DFT results

[PBEsol] intermetallic WPb2 (P6222), biaxial ε_∥ = -2%, (0001) plane: lattice constant a = 5.350 Å, lattice constant c = 7.685 Å, density = 15.64 g/cm³, mean distance to the nearest neighbour = 2.982 Å, shortest distance from Pb to its first shell of neighbours = 2.982 Å, longest distance from Pb to its first shell of neighbours = 3.749 Å